Simulation summary

Al4SbAs3 (space group #215)
functional: MS2
remark: doubtful: it includes the strain energy of another functional's geometry
energy of mixing ΔE_mix (reference states: AlAs and AlSb, both in space group F-43m): 29.95 meV atom⁻¹